First-principles data

DFT (r2SCAN) predicts that monoclinic MnIr2 in Cm, #8 has a ΔEf of -0.28 eV atom⁻¹. DFT (r2SCAN) predicts that VIr5 in Cmmm has a ΔEf of -0.35 eV atom⁻¹. rev-vdW-DF2 predicts that monoclinic perfluoroethane in C2/m, #12 has a ΔEf of -1.72 eV atom⁻¹. r²SCAN+U gives triclinic CrHf2O6 in P-1, #2 a ΔEf of -3.16 eV atom⁻¹.